First-principles data

Within DFT-r2SCAN, a defect pair of Si at the B position and a N vacancy in h-BN (at the measured lattice, charge -2) (remark: such values missed their lab check, which had only other elements) is found to have a B 1s binding energy shift relative to defect-free bulk in the initial-state approximation (single atom 1.9 Å from the defect centre) of -3.27 eV, a B 1s binding energy shift relative to defect-free bulk in the initial-state approximation (single atom 2.0 Å from the defect centre) of -3.31 eV, a B 1s binding energy shift relative to defect-free bulk in the initial-state approximation (single atom 2.3 Å from the defect centre) of -2.19 eV, a B 1s binding-energy shift from the defect-free crystal in the initial-state approximation (average of 2 atoms 2.7 Å from the defect center) of -2.24 eV, an initial-state ΔEB(B 1s), defective minus perfect crystal, for a single atom 3.1 Å from the defect centre (lower signed value of 2 site types there) of -1.81 eV and a B 1s BE(defective) − BE(pristine), initial state only, single atom, higher-valued of 2 kinds of site at 3.1 Å from the defect centre of -1.75 eV.